First-principles data

## zinc aluminum sulfide (Zn5Al2S8) (I-4m2), T/K = 600
r2SCAN results
50% quantile of the κL-weighted phonon frequency distribution: 45 cm-1
90% quantile of the κL-weighted phonon frequency distribution: 88 cm-1

## Bi2O2(SO4) (C2/c), T/K = 300
r2SCAN results
50% quantile of the κL-weighted phonon frequency distribution: 56 cm-1
90% quantile of the κL-weighted phonon frequency distribution: 406 cm-1

## Al8C3N4 (R-3m), at 300 K
r2SCAN results
50% quantile of the κL-weighted phonon frequency distribution: 167 cm-1
90% quantile of the κL-weighted phonon frequency distribution: 349 cm-1

## Nd2O2(CN2) (P-3m1), at 300 K
r2SCAN results
50% quantile of the κL-weighted phonon frequency distribution: 72 cm-1
90% quantile of the κL-weighted phonon frequency distribution: 157 cm-1

## AlB2-type MnB2 (P6/mmm), T/K = 600
r2SCAN results
50% quantile of the κL-weighted phonon frequency distribution: 143 cm-1
90% quantile of the κL-weighted phonon frequency distribution: 552 cm-1

## Pr2O2Se (P-3m1), at 600 K
r2SCAN results
50% quantile of the κL-weighted phonon frequency distribution: 76 cm-1
90% quantile of the κL-weighted phonon frequency distribution: 126 cm-1

## Li3Sr2C6O6N6F (P63/m), at 600 K
r2SCAN results
50% quantile of the κL-weighted phonon frequency distribution: 73 cm-1
90% quantile of the κL-weighted phonon frequency distribution: 365 cm-1

## CaMg2CrN4 (Pmn21), at 600 K
r2SCAN results
50% quantile of the κL-weighted phonon frequency distribution: 76 cm-1
90% quantile of the κL-weighted phonon frequency distribution: 254 cm-1

## CaSc2VO6 (P1), at 600 K
r2SCAN+U results
50% quantile of the κL-weighted phonon frequency distribution: 70 cm-1
90% quantile of the κL-weighted phonon frequency distribution: 214 cm-1

## ordered Mg0.75Cd0.25S (P-43m), T/K = 600
r2SCAN results
50% quantile of the κL-weighted phonon frequency distribution: 46 cm-1
90% quantile of the κL-weighted phonon frequency distribution: 152 cm-1

## ZnGaON (Pca21), T/K = 300
r2SCAN results
50% quantile of the κL-weighted phonon frequency distribution: 67 cm-1
90% quantile of the κL-weighted phonon frequency distribution: 175 cm-1

## α-Mg4B2S6O25, T/K = 600
r2SCAN results
50% quantile of the κL-weighted phonon frequency distribution: 57 cm-1
90% quantile of the κL-weighted phonon frequency distribution: 190 cm-1

## β-BaP2O6, T/K = 600
r2SCAN results
50% quantile of the κL-weighted phonon frequency distribution: 93 cm-1
90% quantile of the κL-weighted phonon frequency distribution: 866 cm-1

## A-phase VO2 (P4/ncc), T/K = 300
r2SCAN+U results
50% quantile of the κL-weighted phonon frequency distribution: 75 cm-1
90% quantile of the κL-weighted phonon frequency distribution: 241 cm-1

## barium iridium oxide (Ba3Ir2O9) (R-3c), T/K = 300
r2SCAN results
50% quantile of the κL-weighted phonon frequency distribution: 45 cm-1
90% quantile of the κL-weighted phonon frequency distribution: 141 cm-1

## sodium erbium oxide (NaErO2) (R-3m), T/K = 300
r2SCAN results
50% quantile of the κL-weighted phonon frequency distribution: 85 cm-1
90% quantile of the κL-weighted phonon frequency distribution: 173 cm-1

## Cs2Li3GaO4 (Ibam), at 300 K
r2SCAN results
50% quantile of the κL-weighted phonon frequency distribution: 69 cm-1
90% quantile of the κL-weighted phonon frequency distribution: 245 cm-1

## Ba2SiS4 (Pnma), T/K = 300
r2SCAN+rVV10 results
50% quantile of the κL-weighted phonon frequency distribution: 35 cm-1
90% quantile of the κL-weighted phonon frequency distribution: 189 cm-1

## ScSbS3 (P21/m), T/K = 300
r2SCAN+rVV10 results
50% quantile of the κL-weighted phonon frequency distribution: 40 cm-1
90% quantile of the κL-weighted phonon frequency distribution: 128 cm-1

## CuCrGeS4 (Imma), T/K = 300
r2SCAN results
50% quantile of the κL-weighted phonon frequency distribution: 50 cm-1
90% quantile of the κL-weighted phonon frequency distribution: 112 cm-1

## silver gold oxide (AgAu2O4) (I41/a), T/K = 600
r2SCAN results
50% quantile of the κL-weighted phonon frequency distribution: 51 cm-1
90% quantile of the κL-weighted phonon frequency distribution: 144 cm-1

## Ca3SbP (Pnma), T/K = 300
r2SCAN+rVV10 results
50% quantile of the κL-weighted phonon frequency distribution: 80 cm-1
90% quantile of the κL-weighted phonon frequency distribution: 238 cm-1

## sarcopside Fe3(PO4)2 (P21/c), at 600 K
r2SCAN+U results
50% quantile of the κL-weighted phonon frequency distribution: 63 cm-1
90% quantile of the κL-weighted phonon frequency distribution: 183 cm-1

## calcium magnesium cobalt oxide (CaMg14CoO16) (P4/mmm), T/K = 600
r2SCAN+U results
50% quantile of the κL-weighted phonon frequency distribution: 89 cm-1
90% quantile of the κL-weighted phonon frequency distribution: 264 cm-1

## Cu2MgSiTe4 (I-42m), T/K = 600
r2SCAN+rVV10 results
50% quantile of the κL-weighted phonon frequency distribution: 30 cm-1
90% quantile of the κL-weighted phonon frequency distribution: 73 cm-1

## Li3Ga(BO3)2 (P-1), T/K = 600
r2SCAN results
50% quantile of the κL-weighted phonon frequency distribution: 66 cm-1
90% quantile of the κL-weighted phonon frequency distribution: 185 cm-1

## barium bismuth aluminum oxide (Ba2BiAlO6) (Fm-3m), T/K = 300
r2SCAN results
50% quantile of the κL-weighted phonon frequency distribution: 76 cm-1
90% quantile of the κL-weighted phonon frequency distribution: 261 cm-1

## Zn2Mn(PO4)2 (P21/c), T/K = 300
r2SCAN+U results
50% quantile of the κL-weighted phonon frequency distribution: 52 cm-1
90% quantile of the κL-weighted phonon frequency distribution: 173 cm-1

## Sr2SnS4 (Ama2), at 300 K
r2SCAN+rVV10 results
50% quantile of the κL-weighted phonon frequency distribution: 41 cm-1
90% quantile of the κL-weighted phonon frequency distribution: 139 cm-1

## C14 TaCo2 (P63/mmc), at 300 K
r2SCAN results
50% quantile of the κL-weighted phonon frequency distribution: 65 cm-1
90% quantile of the κL-weighted phonon frequency distribution: 218 cm-1

## Li2BaSiS4 (I-42m), T/K = 600
r2SCAN results
50% quantile of the κL-weighted phonon frequency distribution: 48 cm-1
90% quantile of the κL-weighted phonon frequency distribution: 142 cm-1

## fibrous red P, T/K = 600
r2SCAN+rVV10 results
50% quantile of the κL-weighted phonon frequency distribution: 74 cm-1
90% quantile of the κL-weighted phonon frequency distribution: 204 cm-1